| Crystal | Functional | Remark | Result |
|---|---|---|---|
| Fm-3m Ag(100) on F-43m Li2AgSb(100) | r2SCAN+rVV10 | this method failed a lab check: work of separation | W_sep 1.43 J m-2 |
| hexagonal cadmium(0001)/cubic thorium dioxide (111) | r2SCAN+rVV10 | this method failed a lab check: work of separation | W_sep 0.571 J m-2 |
| hexagonal MgMoN₂(0001)/cubic rubidium bromide (100) | r2SCAN+rVV10 | - | W_sep 0.428 J m-2; minimum interfacial distance 2.59 angstrom; interface dipole 2.31 eV |
| rhombohedral PtCoO₂(011̄2)/titanium disilicide (001) [Cmcm] | r2SCAN+rVV10 | - | W_sep 2.78 J m-2; minimum interfacial distance 1.72 angstrom; contact potential difference Φ(PtCoO₂) − Φ(TiSi₂) 0.397 eV |